DFT results

compound; symmetry; system; method; result
Mg2ZnO3; P-3m1; (0001) biaxial strain, ε = -1.2%; DFT-PBE; "hole mass (harmonic mean over directions) 1.056 m_e; energy relative to the unstrained cell 3.260 meV/atom; mean in-plane stress, positive in tension -4.243 GPa"
YTaAg3Ga3; P-4m2; +0.5% biaxial strain in the (110) plane; DFT (r2SCAN); "energy relative to the unstrained cell 0.452 meV/atom; mean in-plane stress, positive in tension 0.779 GPa"
Mo4ZrN5; Immm; -; DFT-PBE; energy of formation -0.45 eV per atom
Ruddlesden-Popper Sr2ZrO4; I4/mmm; -; optB88-vdW; lowest optical phonon at the zone centre (negative if imaginary) 78.60 cm⁻¹
CdMnS2; C2/m; +3% biaxial (001) strain at constant perpendicular cell length; PET-OMat-S (machine-learned potential); "energy relative to the unstrained cell 17.13 meV/atom; mean in-plane stress, positive in tension 4.476 GPa"
BaPbSr2Hf4O12; I4/mmm; -; DFT-PBE; "lattice constant a 5.894 Å; lattice constant c 16.68 Å; density 8.174 g/cm³; mean distance to the nearest neighbour 2.246 Å; shortest distance from Hf to its first shell of neighbours 2.065 Å; longest distance from Hf to its first shell of neighbours 2.104 Å"
TaRuCo2; P4/mmm; -; DFT-PBE; volume 13.0 Å³ per atom
CdNi2GeO5; P4/nmm; -; PBE+U; energy of formation -1.46 eV per atom